Computed values

amorphous InGaZnO_x (In/Ga/Zn molar ratio 1/3/2), O atom (bonded to 1 Ga and 3 Zn; 2.90 Å from the defect) at interstitial H (charge +1; as a hydroxyl; nearest metals Zn at 2.4 Å, In at 2.4 Å, Zn at 2.5 Å, Zn at 2.7 Å and Zn at 2.7 Å) by DFT-r2SCAN (remark: not checked against measurements; a learned potential made the glass; without the cell's charged background, about 0.2 eV higher per unit of positive charge; with the core hole its sign may differ) → initial-state O 1s binding-energy shift (relative to its element's mean in the defect-free film) -0.16 eV, initial-state O 1s binding-energy shift (relative to the same atom without the defect) 0.33 eV
amorphous InGaZnO4 with a low mass density of 5.53 g cm⁻³, O atom (bonded to 1 In, 1 Ga and 2 Zn; 2.80 Å from the defect) at an O vacancy holding one H (charge +1; as H on metal; the missing O was bonded to 1 Ga and 3 Zn; nearest metals Ga at 1.9 Å, Zn at 2.1 Å, Zn at 2.7 Å, Zn at 3.3 Å and Zn at 3.4 Å) by DFT-r2SCAN (remark: not checked against measurements; a learned potential made the glass; without the cell's charged background, about 0.2 eV higher per unit of positive charge; with the core hole its sign may differ) → initial-state O 1s binding-energy shift (relative to its element's mean in the defect-free film) 0.78 eV, initial-state O 1s binding-energy shift (relative to the same atom without the defect) 0.02 eV
amorphous InGaZnO_x (In/Ga/Zn molar ratio 2/1/1), O atom (bonded to 2 In and 2 Zn; 3.73 Å from the defect) at an O vacancy (charge 0; the missing O was bonded to 3 In and 1 Zn; nearest metals In at 1.8 Å, In at 2.0 Å, Zn at 2.1 Å, In at 2.6 Å and Ga at 3.3 Å) by DFT-r2SCAN (remark: not checked against measurements; a learned potential made the glass; with the core hole its sign may differ) → initial-state O 1s binding-energy shift (relative to its element's mean in the defect-free film) 0.40 eV, initial-state O 1s binding-energy shift (relative to the same atom without the defect) -0.19 eV
amorphous In-Ga-Zn oxide (In:Ga:Zn = 1:3:6), O atom (bonded to 2 Ga and 1 Zn; to 2 Ga and 2 Zn without the defect; 2.68 Å from the defect) at an O vacancy (charge +2; the missing O was bonded to 1 In, 1 Ga and 1 Zn; nearest metals Ga at 2.3 Å, Zn at 2.4 Å, In at 2.5 Å, Ga at 2.7 Å and Zn at 3.2 Å) by DFT-r2SCAN (remark: not checked against measurements; a learned potential made the glass; without the cell's charged background, about 0.2 eV higher per unit of positive charge; with the core hole its sign may differ) → initial-state O 1s binding-energy shift (relative to its element's mean in the defect-free film) 0.15 eV, initial-state O 1s binding-energy shift (relative to the same atom without the defect) -0.30 eV
amorphous In-Ga mixed oxide with a molar In-to-Ga ratio of 3:1, O atom (bonded to 1 In and 2 Ga; to 2 In and 2 Ga without the defect; 2.98 Å from the defect) at interstitial H (charge -1; as a hydroxyl; nearest metals In at 2.7 Å, In at 2.7 Å, In at 2.7 Å, Ga at 2.8 Å and In at 3.2 Å) by DFT-r2SCAN (remark: not checked against measurements; a learned potential made the glass; metals trap two of the electrons, and in HSE06 such forms are almost never as stable as charge +1; includes a lasting rearrangement of the glass; without the cell's charged background, about 0.2 eV higher per unit of positive charge; with the core hole its sign may differ) → initial-state O 1s binding-energy shift (relative to its element's mean in the defect-free film) 0.40 eV, initial-state O 1s binding-energy shift (relative to the same atom without the defect) -0.06 eV
amorphous InGaZnO_x (In/Ga/Zn molar ratio 10/1/1), O atom (bonded to 4 In; 3.31 Å from the defect) at interstitial H (charge -1; as a hydroxyl; nearest metals In at 2.6 Å, In at 2.6 Å, In at 2.8 Å, In at 2.9 Å and In at 3.0 Å) by DFT-r2SCAN (remark: not checked against measurements; a learned potential made the glass; it may ionize in a larger cell; metals trap two of the electrons, and in HSE06 such forms are almost never as stable as charge +1; includes a lasting rearrangement of the glass; without the cell's charged background, about 0.2 eV higher per unit of positive charge; with the core hole its sign may differ) → initial-state O 1s binding-energy shift (relative to its element's mean in the defect-free film) -0.13 eV, initial-state O 1s binding-energy shift (relative to the same atom without the defect) -0.18 eV
Ga2O3 (amorphous), O atom (bonded to 3 Ga; 3.53 Å from the defect) at an O vacancy (charge +2; the missing O was bonded to 3 Ga; nearest metals Ga at 2.1 Å, Ga at 2.4 Å, Ga at 3.0 Å, Ga at 3.2 Å and Ga at 3.5 Å) by DFT-r2SCAN (remark: not checked against measurements; a learned potential made the glass; the structure isn't a minimum in HSE06; includes a lasting rearrangement of the glass; without the cell's charged background, about 0.2 eV higher per unit of positive charge; with the core hole its sign may differ) → initial-state O 1s binding-energy shift (relative to its element's mean in the defect-free film) -0.43 eV, initial-state O 1s binding-energy shift (relative to the same atom without the defect) 0.10 eV
amorphous In-Zn mixed oxide with a molar In-to-Zn ratio of 1:1, O atom (bonded to 3 In; 2.72 Å from the defect) at an O vacancy holding one H (charge +1; as H on metal; the missing O was bonded to 4 In; nearest metals In at 2.1 Å, In at 2.2 Å, In at 2.8 Å, Zn at 3.2 Å and In at 3.2 Å) by DFT-r2SCAN (remark: not checked against measurements; a learned potential made the glass; includes a lasting rearrangement of the glass; without the cell's charged background, about 0.2 eV higher per unit of positive charge; with the core hole its sign may differ) → initial-state O 1s binding-energy shift (relative to its element's mean in the defect-free film) -0.46 eV, initial-state O 1s binding-energy shift (relative to the same atom without the defect) -0.21 eV
amorphous InGaZnO_x (In/Ga/Zn molar ratio 2/1/3), O atom (neighbours Ga at 1.88 Å (which has 5 O), Zn at 2.02 Å (5 O), In at 2.21 Å (6 O), In at 2.38 Å (4 O); 3.44 Å from the defect) at an O vacancy (charge 0; the missing O was bonded to 1 In, 1 Ga and 2 Zn; nearest metals Zn at 1.7 Å, In at 1.7 Å, Ga at 2.0 Å, Zn at 2.4 Å and Zn at 3.5 Å) by DFT-r2SCAN (remark: not checked against measurements; a learned potential made the glass; it may ionize in a larger cell; includes a lasting rearrangement of the glass; with the core hole its sign may differ) → initial-state O 1s binding-energy shift (relative to its element's mean in the defect-free film) -0.20 eV, initial-state O 1s binding-energy shift (relative to the same atom without the defect) -0.68 eV
amorphous InGaZnO_x (In/Ga/Zn molar ratio 1/1/4), O atom (bonded to 2 In, 1 Ga and 1 Zn; 2.86 Å from the defect) at interstitial H (charge -1; as a hydroxyl; nearest metals Zn at 2.5 Å, In at 2.5 Å, Zn at 2.6 Å, Zn at 2.6 Å and In at 2.7 Å) by DFT-r2SCAN (remark: not checked against measurements; a learned potential made the glass; it may ionize in a larger cell; metals trap two of the electrons, and in HSE06 such forms are almost never as stable as charge +1; includes a lasting rearrangement of the glass; without the cell's charged background, about 0.2 eV higher per unit of positive charge; with the core hole its sign may differ) → initial-state O 1s binding-energy shift (relative to its element's mean in the defect-free film) -0.31 eV, initial-state O 1s binding-energy shift (relative to the same atom without the defect) 0.07 eV
amorphous In-Zn mixed oxide with a molar In-to-Zn ratio of 1:5, O atom (bonded to 1 In and 3 Zn; 3.46 Å from the defect) at interstitial H (charge -1; as a hydroxyl; nearest metals Zn at 2.4 Å, Zn at 2.5 Å, Zn at 2.5 Å, Zn at 2.6 Å and Zn at 2.7 Å) by DFT-r2SCAN (remark: not checked against measurements; a learned potential made the glass; metals trap two of the electrons, and in HSE06 such forms are almost never as stable as charge +1; includes a lasting rearrangement of the glass; without the cell's charged background, about 0.2 eV higher per unit of positive charge; with the core hole its sign may differ) → initial-state O 1s binding-energy shift (relative to its element's mean in the defect-free film) 0.25 eV, initial-state O 1s binding-energy shift (relative to the same atom without the defect) 0.34 eV
amorphous In-Zn mixed oxide with a molar In-to-Zn ratio of 1:2, O atom (bonded to 2 In and 2 Zn; 2.75 Å from the defect) at an O vacancy holding one H (charge -1; as H on metal; the missing O was bonded to 4 In; nearest metals In at 1.9 Å, In at 2.2 Å, In at 2.3 Å, In at 2.7 Å and Zn at 2.9 Å) by DFT-r2SCAN (remark: not checked against measurements; a learned potential made the glass; it may ionize in a larger cell; metals trap two of the electrons, and in HSE06 such forms are almost never as stable as charge +1; without the cell's charged background, about 0.2 eV higher per unit of positive charge; with the core hole its sign may differ) → initial-state O 1s binding-energy shift (relative to its element's mean in the defect-free film) 0.18 eV, initial-state O 1s binding-energy shift (relative to the same atom without the defect) 0.05 eV
In2O3 (amorphous), O atom (bonded to 4 In; 3.49 Å from the defect) (the lower in shift of 2 such) at interstitial H (charge +1; as a hydroxyl; nearest metals In at 2.4 Å, In at 2.4 Å, In at 2.8 Å, In at 2.9 Å and In at 3.3 Å) by DFT-r2SCAN (remark: not checked against measurements; a learned potential made the glass; without the cell's charged background, about 0.2 eV higher per unit of positive charge; with the core hole its sign may differ) → initial-state O 1s binding-energy shift (relative to its element's mean in the defect-free film) -0.10 eV, initial-state O 1s binding-energy shift (relative to the same atom without the defect) 0.08 eV
amorphous InGaZnO_x (In/Ga/Zn molar ratio 2/2/1), O atom (bonded to 2 In, 1 Ga and 1 Zn; 2.66 Å from the defect) at interstitial H (charge -1; as a hydroxyl; nearest metals Ga at 2.3 Å, Ga at 2.8 Å, In at 2.9 Å, Zn at 2.9 Å and In at 3.3 Å) by DFT-r2SCAN (remark: not checked against measurements; a learned potential made the glass; metals trap two of the electrons, and in HSE06 such forms are almost never as stable as charge +1; includes a lasting rearrangement of the glass; without the cell's charged background, about 0.2 eV higher per unit of positive charge; with the core hole its sign may differ) → initial-state O 1s binding-energy shift (relative to its element's mean in the defect-free film) -0.12 eV, initial-state O 1s binding-energy shift (relative to the same atom without the defect) -0.21 eV
amorphous In-Ga oxide (In:Ga = 1:2), O atom (bonded to 1 In and 2 Ga; 3.56 Å from the defect) at an O vacancy (charge 0; the missing O was bonded to 2 In and 2 Ga; nearest metals Ga at 1.8 Å, In at 1.8 Å, Ga at 2.2 Å, In at 2.8 Å and Ga at 3.5 Å) by DFT-r2SCAN (remark: not checked against measurements; a learned potential made the glass; includes a lasting rearrangement of the glass; with the core hole its sign may differ) → initial-state O 1s binding-energy shift (relative to its element's mean in the defect-free film) 0.14 eV, initial-state O 1s binding-energy shift (relative to the same atom without the defect) -0.37 eV
amorphous In-Ga-Zn oxide (In:Ga:Zn = 4:2:3), O atom (bonded to 1 Ga and 2 Zn; 3.97 Å from the defect) at an O vacancy holding two H (charge +2; as one H on metal and a hydroxyl; the missing O was bonded to 3 In and 1 Zn; nearest metals In at 2.0 Å, Zn at 2.1 Å, In at 2.3 Å, In at 2.7 Å and Ga at 3.1 Å) by DFT-r2SCAN (remark: not checked against measurements; a learned potential made the glass; without the cell's charged background, about 0.2 eV higher per unit of positive charge; with the core hole its sign may differ) → initial-state O 1s binding-energy shift (relative to its element's mean in the defect-free film) 0.45 eV, initial-state O 1s binding-energy shift (relative to the same atom without the defect) 0.57 eV
amorphous In-Ga mixed oxide with a molar In-to-Ga ratio of 1:1, O atom (bonded to 2 In and 2 Ga; to 2 In and 1 Ga without the defect; 2.65 Å from the defect) at interstitial H (charge -1; as H on metal; nearest metals In at 1.9 Å, In at 2.3 Å, In at 2.7 Å, In at 3.2 Å and Ga at 3.4 Å) by DFT-r2SCAN (remark: not checked against measurements; a learned potential made the glass; usually not the lowest form at this charge; without the cell's charged background, about 0.2 eV higher per unit of positive charge; with the core hole its sign may differ) → initial-state O 1s binding-energy shift (relative to its element's mean in the defect-free film) -0.10 eV, initial-state O 1s binding-energy shift (relative to the same atom without the defect) 0.08 eV
amorphous InGaZnO_x (In/Ga/Zn molar ratio 5/1/3), O atom (bonded to 2 In and 1 Zn; to 2 In and 2 Zn without the defect; 2.71 Å from the defect) at an O vacancy (charge +2; the missing O was bonded to 1 Ga and 2 Zn; nearest metals Zn at 2.4 Å, Ga at 2.5 Å, Zn at 2.7 Å, Zn at 3.0 Å and Zn at 3.4 Å) by DFT-r2SCAN (remark: not checked against measurements; a learned potential made the glass; includes a lasting rearrangement of the glass; without the cell's charged background, about 0.2 eV higher per unit of positive charge; with the core hole its sign may differ) → initial-state O 1s binding-energy shift (relative to its element's mean in the defect-free film) -0.17 eV, initial-state O 1s binding-energy shift (relative to the same atom without the defect) -0.52 eV
amorphous InGaZnO_x (In/Ga/Zn molar ratio 1/2/1), O atom (bonded to 1 In, 1 Ga and 1 Zn; 2.75 Å from the defect) at interstitial H (charge -1; as H on metal; nearest metals Zn at 1.6 Å, Ga at 1.8 Å, In at 3.1 Å, Ga at 3.2 Å and Ga at 3.2 Å) by DFT-r2SCAN (remark: not checked against measurements; a learned potential made the glass; usually not the lowest form at this charge; without the cell's charged background, about 0.2 eV higher per unit of positive charge; with the core hole its sign may differ) → initial-state O 1s binding-energy shift (relative to its element's mean in the defect-free film) -0.50 eV, initial-state O 1s binding-energy shift (relative to the same atom without the defect) 0.01 eV
amorphous Ga-Zn mixed oxide with a molar Ga-to-Zn ratio of 5:1, O atom (bonded to 3 Ga; to 2 Ga without the defect; 2.97 Å from the defect) at an O vacancy (charge 0; the missing O was bonded to 3 Ga; nearest metals Ga at 1.4 Å, Ga at 1.5 Å, Ga at 2.1 Å, Ga at 3.2 Å and Ga at 3.3 Å) by DFT-r2SCAN (remark: not checked against measurements; a learned potential made the glass; with the core hole its sign may differ) → initial-state O 1s binding-energy shift (relative to its element's mean in the defect-free film) 0.12 eV, initial-state O 1s binding-energy shift (relative to the same atom without the defect) 1.20 eV
amorphous InGaZnO_x (In/Ga/Zn molar ratio 1/4/1), O atom (bonded to 3 Ga; 3.97 Å from the defect) at an O vacancy (charge +2; the missing O was bonded to 3 Ga; nearest metals Ga at 1.8 Å, Ga at 2.1 Å, Ga at 2.3 Å, In at 2.8 Å and Ga at 3.3 Å) by DFT-r2SCAN (remark: not checked against measurements; a learned potential made the glass; includes a lasting rearrangement of the glass; without the cell's charged background, about 0.2 eV higher per unit of positive charge; with the core hole its sign may differ) → initial-state O 1s binding-energy shift (relative to its element's mean in the defect-free film) 0.53 eV, initial-state O 1s binding-energy shift (relative to the same atom without the defect) 0.81 eV